DFT results

DFT (r2SCAN) run on Sr3Mg2Al7 [R-3m] finished: E_f = -0.23 eV atom⁻¹
DFT (r2SCAN) run on Rh5Fe2W [I4/mmm, No. 139] finished: E_f = -0.19 eV atom⁻¹
DFT (r2SCAN) run on Ga2ZnSc [P4/mmm, No. 123] finished: E_f = -0.50 eV atom⁻¹
DFT (r2SCAN) run on PuPaN2Se [I4mm, No. 107] finished: E_f = -1.93 eV atom⁻¹
DFT (r2SCAN) run on NH4AgBr3 [P-4m2] finished: E_f = -0.51 eV atom⁻¹
DFT (r2SCAN) run on Au5MgTe [P4/mmm, No. 123] finished: E_f = -0.17 eV atom⁻¹
DFT (r2SCAN) run on K2PuO6 [C2/m, No. 12] finished: E_f = -1.87 eV atom⁻¹
DFT (r2SCAN) run on TiMnRbS3 [P-1, No. 2] finished: E_f = -1.43 eV atom⁻¹
DFT (r2SCAN) run on FeIrAs6 [C2/m] finished: E_f = -0.28 eV atom⁻¹
DFT (r2SCAN) run on Mn2PuS4 [Cmcm] finished: E_f = -1.39 eV atom⁻¹
DFT (r2SCAN) run on CaCo5As3 [Cmcm] finished: E_f = -0.31 eV atom⁻¹
r2SCAN+U run on Co3Ni5Li4O16 [Cm, No. 8] finished: E_f = -1.25 eV atom⁻¹
DFT (r2SCAN) run on U3PaS4 [R-3m, No. 166] finished: E_f = -1.76 eV atom⁻¹
DFT (r2SCAN) run on In2Ba5As [I4/mcm, No. 140] finished: E_f = -0.67 eV atom⁻¹
DFT (r2SCAN) run on IrTiP [Pnma, No. 62] finished: E_f = -1.13 eV atom⁻¹
r2SCAN+rVV10 run on PuAc3K3Se8 [R-3m, No. 166] finished: E_f = -1.96 eV atom⁻¹
DFT (r2SCAN) run on CePb2LiS4 [P2/m, No. 10] finished: E_f = -1.33 eV atom⁻¹
DFT (r2SCAN) run on Y2Fe5Si4 [Fmmm] finished: E_f = -0.41 eV atom⁻¹
r2SCAN+U run on Cu4NaF8 [C2/m, No. 12] finished: E_f = -1.88 eV atom⁻¹
DFT (r2SCAN) run on GaRuNi2Sc4 [R-3m, No. 166] finished: E_f = -0.56 eV atom⁻¹
r2SCAN+rVV10 run on Cu3Te2O6Cl2 [C2/m, No. 12] finished: E_f = -0.94 eV atom⁻¹
r2SCAN+U run on NiHgLi2F6 [P2_1/c, No. 14] finished: E_f = -2.40 eV atom⁻¹
DFT (r2SCAN) run on Ba2NpO2N2 [I4/mmm] finished: E_f = -2.25 eV atom⁻¹
DFT (r2SCAN) run on GaAu7Ba2 [P-4m2, No. 115] finished: E_f = -0.53 eV atom⁻¹
DFT (r2SCAN) run on Y2Pb2O7 [Fd-3m, No. 227] finished: E_f = -2.32 eV atom⁻¹
DFT (r2SCAN) run on Ga4Pd3Ca2 [Cmce, No. 64] finished: E_f = -0.69 eV atom⁻¹
r2SCAN+U run on Co2Sr3O6 [C2/c, No. 15] finished: E_f = -2.29 eV atom⁻¹
r2SCAN+U run on Cu2AgBaF8 [I-4, No. 82] finished: E_f = -2.22 eV atom⁻¹
DFT (r2SCAN) run on In2Ir2RhY3Ge [Amm2, No. 38] finished: E_f = -0.86 eV atom⁻¹
DFT (r2SCAN) run on Ra2Fe2OSe2F2 [I4/mmm] finished: E_f = -2.23 eV atom⁻¹
r2SCAN+rVV10 run on PtPdBa4Br2 [P2/m, No. 10] finished: E_f = -1.35 eV atom⁻¹
r2SCAN+rVV10 run on In2Fr2As2O [C2/m, No. 12] finished: E_f = -0.91 eV atom⁻¹